| Formula | Symmetry | System | Theory | Remark | Result |
|---|---|---|---|---|---|
| NaLiSe2 | P63/mmc | - | PBEsol | - | density 3.505 g/cm³; mean distance to the nearest neighbour 2.638 Å |
| rhodochrosite (MnCO3) | R-3c | -1.5% biaxial strain in the (10-10) plane | r²SCAN | doubtful | hole mass (harmonic mean over directions) 3.652 m_e |
| In₂YAlN₄ | Pm, #6 | - | PBE0@PBE | - | computed smallest direct gap 2.617 eV |
| PdCo₃GeSi | Pmma, #51 | - | PBEsol | - | density of states within about 0.4 eV of the Fermi level 0.958 states/eV per atom; spin polarisation near the Fermi level -22.36 %; largest spin moment on one atom 1.065 μB |
| Hf₃Mo₂CrN₆ | P3m1, #156 | uniaxially strained by +2% along [112̄0] | PBEsol | not the ground state | volume 10.7 Å³ per atom |
| Fe₇CoPdNi₅ | P4mm, #99 | -1% biaxial strain parallel to (001) | PBEsol | - | density of states within about 0.4 eV of the Fermi level 0.925 states/eV per atom; spin polarisation near the Fermi level -25.88 %; largest spin moment on one atom 2.626 μB; energy relative to the unstrained cell 1.696 meV/atom; mean in-plane stress, positive in tension -2.265 GPa |
| In2CuSn | P21/m | - | PBEsol | - | energy of formation -0.01 eV per atom |
| ordered W₀.₅Mo₀.₅S₂ | R3m, #160 | uniaxially strained by +1.5% along [11̄00] | PBE+D3(BJ) | - | energy relative to the unstrained cell 2.577 meV/atom; uniaxial stress, positive in tension 3.275 GPa |
| NaGe₂N₃ | Cmc2₁, #36 | uniaxially strained by -1.5% along [010] | PBE | - | lowest optical phonon at the zone centre (negative if imaginary) 145.7 cm⁻¹; mean electronic relative permittivity 5.151; long-wavelength refractive index (mean over directions) 2.270 |
| CoPdNi2 | R3m | - | EAM (force field) | - | elastic constant C44 53.61 GPa; Poisson's ratio (Hill average) 0.334; longitudinal speed of sound in a polycrystal 4.996 km/s; transverse speed of sound in a polycrystal 2.493 km/s; elastic Debye temperature 362.2 K |
| ordered As₂S₁.₅Te₁.₅ | - | 2D slab | PBEsol | - | ionization potential 4.83 eV |
| BeTeO₄ | I4̄, #82 | - | PBEsol | - | volume 15.0 Å³ per atom |